Simulation summary

| Crystal | Space group | Functional | Distance to the next valence band [eV] |
|---|---|---|---|
| Tl2CdSiTe4 | I-42m | r2SCAN+rVV10 | 0.37 |